First-principles data

With HSE, we obtain for NaSrOsSiO6 in F-43m a total magnetic moment per atom of 0.0 μB per atom.
With r²SCAN, we obtain for Ba3MoS6 in Cmc21 a total magnetic moment per atom of 0.0 μB per atom.
Calculations on Sn2SiTe6 in P63/mcm with r2SCAN+rVV10 yield a total magnetic moment per atom of 0.0 μB per atom.
Calculations on K2ReCl2F4 in Cmc21 with r²SCAN yield a total magnetic moment per atom of 0.0 μB per atom.
Calculations on potassium amide in P21/m with r²SCAN yield a total magnetic moment per atom of 0.0 μB per atom.
Calculations on MnAl8B18 in R-3m with r²SCAN (remark: the magnetic order is undecided) yield a total magnetic moment per atom of 0.1 μB per atom.
With r²SCAN, we obtain for WGa9 in P4/mmm a total magnetic moment per atom of 0.0 μB per atom.
Calculations on CaTi5Ag in P6/mmm with r²SCAN yield a total magnetic moment per atom of 0.0 μB per atom.
Calculations on Ca2ZrO4 in Pbam with r²SCAN yield a total magnetic moment per atom of 0.0 μB per atom.
With r2SCAN+D4, we obtain for As2Se3 in P21/m a total magnetic moment per atom of 0.0 μB per atom.
Calculations on Mg2NbN3 in Cmme with r²SCAN yield a total magnetic moment per atom of 0.0 μB per atom.
Calculations on TiV3N4 in Pm-3m with r²SCAN yield a total magnetic moment per atom of 0.0 μB per atom.
Calculations on Sc2Te3 in C2/m with r2SCAN+rVV10 yield a total magnetic moment per atom of 0.0 μB per atom.
With r2SCAN+rVV10, we obtain for FeSc2TaS6 in P3m1 a total magnetic moment per atom of 0.0 μB per atom.
With r2SCAN+U, we obtain for Ga3VO6 in R3 a total magnetic moment per atom of 0.0 μB per atom.
With HSE, we obtain for Pd2TiO4 in P2/m a total magnetic moment per atom of 0.0 μB per atom.
With HSE, we obtain for Cs2AgVS4 in Fddd a total magnetic moment per atom of 0.0 μB per atom.
With r2SCAN+rVV10, we obtain for V3As2Se3 in P63/mmc a total magnetic moment per atom of 0.0 μB per atom.
Calculations on TiPtPb in F-43m with r²SCAN yield a total magnetic moment per atom of 0.0 μB per atom.
Calculations on Pd2TiTl in Fm-3m with r²SCAN yield a total magnetic moment per atom of 0.0 μB per atom.
Calculations on La2HfO4 in R-3m with r²SCAN yield a total magnetic moment per atom of 0.0 μB per atom.
With r2SCAN+rVV10, we obtain for Ti2CO2 MXene a total magnetic moment per atom of 0.0 μB per atom.
With r²SCAN, we obtain for dimolybdenum nitride in P63/mmc a total magnetic moment per atom of 0.0 μB per atom.
With r²SCAN, we obtain for ZrFeP in Pnma a total magnetic moment per atom of 0.0 μB per atom.
Calculations on Y2PtO5 in Immm with r²SCAN yield a total magnetic moment per atom of 0.0 μB per atom.
With r2SCAN+U, we obtain for CaLaMo2O7 in C2/c a total magnetic moment per atom of 0.3 μB per atom.
With r²SCAN, we obtain for Hf6Ge in Cm a total magnetic moment per atom of 0.0 μB per atom.
Calculations on TiMnAuP in Amm2 with r2SCAN+rVV10 yield a total magnetic moment per atom of 0.0 μB per atom.
With r²SCAN, we obtain for Y2MnRh4B4 in Fmmm a total magnetic moment per atom of 0.0 μB per atom.
With r2SCAN+rVV10, we obtain for BiSnGeO5 in Pnn2 a total magnetic moment per atom of 0.0 μB per atom.
Calculations on Ba5GeN2 in I4/mmm with r²SCAN yield a total magnetic moment per atom of 0.0 μB per atom.
Calculations on Nb2V5Cu3 in Pmm2 with r²SCAN yield a total magnetic moment per atom of 0.0 μB per atom.